| Formula | Symmetry | Case | experiment | Functional | Remark | Result |
|---|---|---|---|---|---|---|
| tetragonal cesium tetrafluoromanganate(II) (Cs2MnF4) | I4/mmm, No. 139 | - | - | r2SCAN0 | - | magnetic moment 0.71 μB per atom |
| tetragonal Ti-Ir-In compound TiIr4In3 | I4/mmm, No. 139 | - | - | MACE-MPA-0 (machine-learned potential) | - | elastic stiffness c44 78.12 GPa; Poisson's ratio from the Hill-averaged bulk and shear moduli 0.339; polycrystalline longitudinal sound velocity 4.503 km/s; transverse elastic wave velocity in the polycrystal 2.221 km/s; Debye temperature from elastic wave velocities 291.2 K |
| HfFeBC | P4/nmm | +1.5% biaxial strain in the (001) plane | - | OFR2 | not the ground state | magnetic moment 0.30 μB per atom |
| cubic Pd-Cu-Sn compound Pd2CuSn | Fm-3m, No. 225 | pressure: 4 GPa | - | r2SCAN+SOC | - | volume per atom 15.0 Å³ per atom |
| tetragonal Ta-Mo-Pd compound Ta2MoPd9 | P4/mmm, No. 123 | - | - | MVS | - | electronic DOS in a window of about ±0.4 eV centered on the Fermi energy 0.662 states/eV per atom; electron spin polarization in an energy window around EF 39.71 %; maximum atom-resolved spin moment 2.716 Bohr magnetons |
| orthorhombic ferrous metasilicate (FeSiO3) | Pmma, No. 51 | - | - | SOGGA | - | electronic DOS in a window of about ±0.2 eV centered on the Fermi energy 0.432 states/eV per atom; electron spin polarization in an energy window around EF -96.34 %; maximum atom-resolved spin moment 3.578 Bohr magnetons |
| Mo7Ni | P2/m | - | - | BEEF-vdW | - | electronic DOS in a window of about ±0.2 eV centered on the Fermi energy 0.856 states/eV per atom |
| Cs2LiLaI6 | Fm-3m | - | - | vdW-DF3-opt1 | - | volume per atom 43.0 Å³ per atom |
| trigonal Pb5HgSeTe5 | P3m1, No. 156 | - | - | HSE06 | - | D_calc 8.164 g/cm3; mean nearest-neighbor separation 3.071 Å; cell length a 4.530 Å; cell length c 22.36 Å; avg. NN distance at the Hg site (6 neighbors) 3.069 Å |
| W | Pm-3n | - | a = 5.046 Å (β-W, 298 K), density 18.94 g/cm³ (β-W (A15), X-ray density, calculated as W3W) | GGA-PBEsol | - | cell length a 5.032 Å; D_calc 19.16 g/cm3; mean nearest-neighbor separation 2.590 Å |
| trigonal Cd5HgS5Te | P3m1, No. 156 | pressure: 2 GPa | - | PBE0 | doubtful: the result may owe much to the strain of another method's geometry | calculated band gap Eg 1.04 eV |
| orthorhombic tin monophosphide (SnP) | Cmc21, No. 36 | - | - | SevenNet-0+D3(BJ) (machine-learned potential) | - | E_f 0.07 eV per atom |
| tetragonal Sc-Au-Bi compound ScAu6Bi | P4/mmm, No. 123 | - | - | HSEsol | - | electronic DOS in a window of about ±0.2 eV centered on the Fermi energy 0.332 states/eV per atom |
| orthorhombic MgCu2SiSe4 | Pmn21, No. 31 | - | - | BLYP | - | electron band mass 0.14 m_e |
| C8H9BrN2O3 | P-1 | - | - | HSE03+SOC | doubtful | orientationally averaged effective hole mass (harmonic average) 7.594 m_e |
| ScNbMnFe | P42/mmc | +1.5% biaxial strain in the (001) plane | - | PBEsol+SOC | - | magnetic moment 0.12 μB per atom |